First-principles data

compound, symmetry, case, functional, remark, result
alpha-Al2O3, R-3c, Co on Al's site, DD-RSH-CAM, less sure for a partly filled d or f shell; the carriers may be the host's own; a charge may not be stable; the host's gap may be too wide; this method missed its lab check, transition level above valence band (+4/+2) 0.79 eV; transition level below conduction band (+4/+2) 9.19 eV
oxygen-doped wurtzite Al0.75Sc0.25N (6.25% of the anion sites) with 2.08% compensating cation vacancies, -, "(0001) film, equibiaxial strain -2%, one SQS realization, cell contents Al35Sc12N45O3", LDA, the same calculation in r2SCAN+rVV10 missed its lab check, optical permittivity perpendicular to c 4.99; optical permittivity along c 5.17
adsorbed CF on Ru(0001), -, -, rev-vdW-DF2, -, net Bader charge on the adsorbate -0.51 e; work function change on adsorption (one adsorbate per 1.02 nm²) 0.15 eV; highest harmonic wavenumber of the adsorbate 1073 cm-1
cubic Ga4Pt13Y6, Im-3m, relaxed using the r2SCAN functional, HSE06, -, ballistic conductance per area (across the (001) plane) 0.234 ×10¹⁵ S/m²; ballistic conductance per area (across the (110) plane) 0.238 ×10¹⁵ S/m²; ballistic conductance per area (across the (111) plane) 0.241 ×10¹⁵ S/m²
"hydroxylated monoclinic HfO2(-111), with 2.3 terminal OH and 2.3 bridging OH per nm²", -, "reaction O-Hf(NMe2)3* + H2O → O-Hf(NMe2)2(OH)* + HNMe2 (co-reactant's ligand exchange; following O-H* + Hf(NMe2)4 → O-Hf(NMe2)3* + HNMe2; the grafted Hf is bonded to two O of the surface), 1.31 nm² cell", transition-state theory on ωB97M-V//r2SCAN+rVV10, r2SCAN+rVV10 missed its lab check on barriers; the barrier may be largely the molecule's release from another site, "log10 of the rate of crossing the barrier in s⁻¹ (from the gas at 1 Torr, per free site, 300 °C) 0.1; log10 of the rate of crossing the barrier in s⁻¹ (from the gas at 1 Torr, per free site, 400 °C) 0.4; log10 of the rate constant of crossing the barrier in s⁻¹ (from the adsorbed state, 100 °C) -6.7; log10 of the rate constant of crossing the barrier in s⁻¹ (from the adsorbed state, 200 °C) -2.5; log10 of the rate constant of crossing the barrier in s⁻¹ (from the adsorbed state, 300 °C) 0.2; log10 of the rate constant of crossing the barrier in s⁻¹ (from the adsorbed state, 400 °C) 2.1"
the reaction SiHI* → SiH* + I* on Si-terminated C49-TiSi2(021) (axes a < c < b), -, -, RPBE//rev-vdW-DF2, not checked against measurements, reaction energy (each species adsorbed separately) -0.58 eV
Ta, Im-3m, Sb on Ta's site, PBEsol, this method missed its lab check, isotropic principal value of the elastic dipole (positive if it expands the crystal) 3.6 eV
"stack of α-In2Se3 (fourfold side down), α-In2Se3 (fourfold side down) and α-In2Se3 (fourfold side up) (bottom to top) in AbBcA CaAbC BaCcB stacking", -, "registry given bottom first, anions in caps", LDA, "not checked against measurements; rough, as the gap is nearly or fully closed; the LDA lacks long-range dispersion", interlayer binding energy (per interface) 11.30 meV/Å²
Ge(110) with a single hydrogen atom chemisorbed on each first-layer germanium atom, -, "etch step (*Ge)(*GeH)2GeH + H2O(g) → (*GeH)2GeH(OH) + *GeH (H2O breaking the Ge-Ge back bond), A_cell = 1.36 nm²", r2SCAN+rVV10, "its k-points omit Γ, so the gap may be too wide", "highest occupied level of the slab (before the step, relative to vacuum) -4.97 eV; lowest unoccupied level of the slab (before the step, relative to vacuum) -2.84 eV"
short-circuited TiN(111)/wz-Al0.67Sc0.33N(0001)/TiN(111) heterostructure with each electrode terminated by its Ti plane, -, "8 cation planes thick, ordered alloy with zigzag chains of the rarer cation, rock-salt TiN strained to fit the film, single domain, with 1/3 N added for each outermost cation at its top interface, polarized toward the top interface", RPBE on r2SCAN+rVV10 geometries, not checked against measurements; the electrode is strained by up to 5.6%, shift of the top interface's electron barrier from the stoichiometric interface's -0.16 eV
gas-phase dissociation YH(OMe)2⁺ (rearranged) → Y(OMe)2⁺ + H, -, -, ωB97M-V//ωB97X-D3(BJ), not checked against measurements, dissociation energy at 0 K 1.03 eV
α-cristobalite SiO2 (101) with silanol number αOH = 4.9 nm⁻² (single silanols), -, "C atom (in a molecule with no bond to the surface; bonded to 3 H and Si; one of 3 alike) of intact adsorbed SiMe3(NEt2), coverage 0.61 × 10¹⁴ cm⁻²", r2SCAN ΔSCF on r2SCAN+rVV10 geometries, "its lab check passed, but had no case like this", "core-level C 1s binding energy (from the vacuum level of the adsorbate-free surface, calibrated to one measured line) 289.48 eV"
low-density amorphous InGaZnO4 (5.24 g/cm³), -, "In atom (bonded to 6 O; to 5 O without the defect; 2.63 Å from the defect) at interstitial H (charge +1; as a hydroxyl; nearest metals In at 2.6 Å, In at 2.7 Å, Ga at 3.0 Å, Ga at 3.1 Å and Zn at 3.1 Å)", r2SCAN, "such values missed their lab check, which had only other elements; a learned potential made the glass", quadrupole coupling C_Q of ¹¹⁵In -166 MHz; field-gradient asymmetry η 0.42
"P42/nmc tetragonal Hf0.5Zr0.5O2, Al on 6.25% of cation sites, compensating O vacancies on 1.56% of O sites", -, "film constrained in plane to the (001) net of the polar phase, biaxially strained by -2%, own lowest-energy orientation, alloy modeled by one Hf15Zr15Al2O63 SQS", LDA, the same calculation in r2SCAN+rVV10 missed its lab check; functionals disagree widely, "mean static permittivity (at fixed strain) 34.2; static permittivity normal to the film (at fixed strain, with its fourfold axis in the film's plane) 42.4; lowest principal static permittivity (at fixed strain) 20.2; middle principal static permittivity (at fixed strain) 39.5; highest principal static permittivity (at fixed strain) 42.7"
cubic Rh (rhodium metal), Fm-3m, "free-standing [111] NW (diameter 1.06 nm), periodic cell containing 42 atoms", RPBE on rescaled r2SCAN geometries, functionals differ widely on its moments, largest atomic magnetic moment 0.76 μB; lowest atomic magnetic moment (negative if opposed to the largest) -0.73 μB; net sum of the atomic magnetic moments (per 42-atom cell) 3.20 μB
MoO3 adsorbed on Mo(321), -, -, rev-vdW-DF2, this method missed its lab check, "adsorption energy (negative if bound) -7.38 eV; formation energy (against Mo(s), H2O(g) and H2(g)) -4.32 eV"
N occupying the oxygen site in amorphous 10:1:1 In-Ga-Zn oxide, -, "site: O, original bonds: O–In 2.09 Å, O–In 2.15 Å, O–In 2.18 Å", DD-PBE0, "a learned potential made the glass; not checked against measurements, and a related check on crystals missed; a single hole may be bound too weakly; one site in one model", effective correlation energy U 0.37 eV
4-layer-thick WS2 nanosheet with AbA-CaC-BcB-CbC stacking order, -, "registry given bottom first, anions in caps", r2SCAN+rVV10, not checked against measurements, share of the conduction band minimum on layer 1 from the bottom 5 %; share of the conduction band minimum on layer 2 from the bottom 22 %; share of the conduction band minimum on layer 3 from the bottom 47 %; share of the conduction band minimum on layer 4 from the bottom 26 %
non-crystalline In–Ga–Zn oxide with [In]:[Ga]:[Zn] = 3:1:2, -, "O atom (bonded to 2 In, 1 Ga and 1 Zn; 2.86 Å from the defect) at an O vacancy (charge +2; the missing O was bonded to 3 In and 1 Zn; nearest metals In at 2.4 Å, In at 2.4 Å, In at 2.4 Å, Zn at 2.9 Å and In at 3.2 Å)", r2SCAN, such values missed their lab check; a learned potential made the glass, quadrupole coupling C_Q of ¹⁷O -3.93 MHz; field-gradient asymmetry η 0.34
gaseous ReMe4⁻, -, "singlet, anion of: tetramethylrhenium", ωB97X-D3(BJ), -, Hirshfeld charge on the Re atom 0.19 e; Hirshfeld charge on each methyl ligand -0.30 e
"P42/nmc tetragonal Hf0.5Zr0.5O2, Ga on 6.25% of cation sites, compensating O vacancies on 1.56% of O sites", -, "film constrained in plane to the (111) net of the polar phase, biaxially strained by -3%, own lowest-energy orientation, alloy modeled by one Hf15Zr15Ga2O63 SQS", LDA, "not checked against measurements; the tetragonal cell is distorted, and is tetragonal only on average", computed band gap (counting any defect levels) 4.01 eV
"free-standing defect-free graphene with one Cu adatom, at 6% biaxial tensile strain", -, -, HSE06+rVV10 on r2SCAN+rVV10 geometries, the same calculation in r2SCAN+rVV10 missed its lab check, "binding energy (at its deepest site, against the free atom, positive if bound) 0.49 eV; energy relative to the free atom (at the transition state for passing through) 4.20 eV"
YAG (YAG), Ia-3d, "La substitutional on Al, at the 16a Wyckoff position with 6 O nearest neighbours, average distance 1.92 Å", DD-RSH-CAM, less sure for a partly filled d or f shell; the host's gap may be too wide; the carriers may be the host's own, transition level above valence band (+1/0) 1.58 eV; transition level below conduction band (+1/0) 6.51 eV
Cl-atom loss on electron ionization of gaseous GeCl2Br2 (products: GeClBr2⁺ + Cl + 2 e⁻), -, -, PBE0-D3(BJ)//ωB97X-D3(BJ), not checked against measurements, thermochemical threshold energy at 0 K 11.88 eV
"P42/nmc tetragonal HfO2, Gd on 6.25% of cation sites, compensating O vacancies on 1.56% of O sites", -, "film constrained in plane to the (001) net of the polar phase, biaxially strained by -2%, own lowest-energy orientation, alloy modeled by one Hf30Gd2O63 SQS", r2SCAN, the same calculation in r2SCAN+rVV10 missed its lab check; functionals disagree widely, "mean static permittivity (at fixed strain) 57.5; static permittivity normal to the film (at fixed strain, with its fourfold axis in the film's plane) 66.1; lowest principal static permittivity (at fixed strain) 20.7; middle principal static permittivity (at fixed strain) 43.0; highest principal static permittivity (at fixed strain) 108.9"
Cl* + Si2H6* → HCl* + SiH3SiH2* on Si-terminated CoSi2(111), -, -, RPBE//rev-vdW-DF2, "not checked against measurements; an adsorbed state has a lower form, perhaps behind a barrier; a bond is so stretched that an adsorbate may be little more than its pieces", reaction energy (each species adsorbed separately) -0.30 eV
aqueous [Co(C2H6O7P2)(H2O)4]⁺, -, "octahedral, singlet, ligand bound by 2 phosphoryl O, protonated at alcohol O and phosphoryl O ×2; ligand, in any protonation state: 1-hydroxyethane-1,1-diphosphonate", ωB97M-V/SMD//B3LYP-D4 with no outer waters, -, lowest Wiberg bond order from Co to the ligand's phosphoryl O 0.42; highest Wiberg bond order from Co to the ligand's phosphoryl O 0.43; lowest Wiberg bond order from Co to water 0.31; highest Wiberg bond order from Co to water 0.36
amorphous In-Zn mixed oxide with a molar In-to-Zn ratio of 1:2, -, "O atom (bonded to 1 In and 3 Zn; 3.15 Å from the defect) at an O vacancy holding one H (charge -1; as H on metal; the missing O was bonded to 1 In and 3 Zn; nearest metals In at 1.9 Å, Zn at 1.9 Å, Zn at 2.3 Å, Zn at 2.4 Å and Zn at 3.6 Å)", HSE06 on r2SCAN geometries, "such values missed their lab check; a learned potential made the glass; it may ionize in a larger cell; metals trap two of the electrons, and in HSE06 such forms are almost never as stable as charge +1; the sign means little, as η is near 1", quadrupole coupling C_Q of ¹⁷O -1.66 MHz
the reaction TiF4* + AlCl2* → AlCl2F* + TiF3* on Al-terminated Al3Ti(110), -, -, rev-vdW-DF2, -, Ti-F distance in the transition state (breaking bond) 2.70 Å; F-Al distance in the transition state (forming bond) 2.08 Å; magnitude of the transition state's imaginary frequency (rigid slab) 124 cm-1; net Bader charge on the adsorbate in the transition state -2.61 e; zero-point correction to the forward barrier -0.02 eV
polar orthorhombic (Pca21) ZrO2 with Gd on 6.25% of the cation sites and compensating vacancies on 1.56% of the O sites, -, "clamped to the polar phase's (001) plane at +2% biaxial strain, in its own lowest orientation, one quasi-random Zr30Gd2O63 cell", PBEsol, not checked against measurements; 4f levels left out, computed band gap (counting any defect levels) 3.49 eV
non-crystalline In–Ga–Zn oxide with [In]:[Ga]:[Zn] = 1:3:2, -, "H atom (neighbours Ga at 1.56 Å (which has 4 O); nearest O at 2.57 and 2.69 Å; H at 2.27 Å) at an O vacancy holding two H (charge 0; as two H on metals; the missing O was bonded to 2 Ga and 1 Zn; nearest metals Ga at 1.9 Å, Ga at 2.0 Å, Zn at 2.2 Å, Ga at 3.1 Å and Ga at 3.2 Å)", LAK on r2SCAN geometries, "such values missed their lab check, which had only other elements; a learned potential made the glass", quadrupole coupling C_Q of ²H 0.078 MHz; field-gradient asymmetry η 0.16
gas-phase dissociative ionization e⁻ + BH2(NMe3) → BH(NMe3) + H⁺ + 2 e⁻, -, -, r2SCAN-D4//ωB97X-D3(BJ), not checked against measurements; a ground state's spin is unsure, thermochemical threshold energy at 0 K 18.01 eV